First-principles data

| Crystal | Space group | System | Theory | Remark | Result |
|---|---|---|---|---|---|
| PbHg$_2$Se$_2$Te | Immm | on the lattice of PbCd2Se2Te | r2SCAN | - | average nearest-neighbour interatomic distance 2.890 Å; mean distance d$_{avg}$ of the 6 nearest atoms from the Hg site 2.984 Å |
| Ag$_2$CaCl$_4$ | C2/m | - | GFN1-xTB (tight binding) | doubtful: it relaxed to a cell whose proportions differ from the given one's by over 8%; without LO-TO splitting | highest optical phonon frequency at Γ 259 1/cm |